compound & system & functional & remark & bond length Ga-Cl [Å] & shortest bond length Ga-O (to the surface) [Å] & longest bond length Ga-O (to the surface) [Å] & height above the adsorbate-free surface's top heavy atom [Å] \\
\hline
α-cristobalite SiO2(101) surface with 4.9 single silanol groups per nm² & Ga atom (in ClGa; bonded to Cl, and to 2 O of the surface) of the adsorbed product of the step O-GaCl2* + H → O-GaCl* + HCl (earlier: GaCl3 monomer binds at O-H and loses Cl as HCl), areal coverage of 0.61 per square nanometer & r2SCAN+rVV10 & the product may have lower forms & 2.20 & 1.82 & 2.16 & 1.0 \\